Computed values

compound	case	functional	IAO partial charge of Ce [e]	intrinsic atomic orbital charge on the L-aspartate ligand [e]	mean net charge per inner-sphere water molecule in the intrinsic atomic orbital basis [e]	highest IAO charge on any H atom [e]	Ce atomic spin density
[Ce(C<sub>4</sub>H<sub>5</sub>NO<sub>4</sub>)(H<sub>2</sub>O)<sub>6</sub>]+ (solvent: water)	tricapped trigonal prismatic, doublet, ligand bound by 1 amine N and 2 carboxyl O; ligand, in any protonation state: L-aspartate	ωB97M-V/SMD//B3LYP-D4 with no outer waters	1.38	-1.25	0.15	0.426	1.01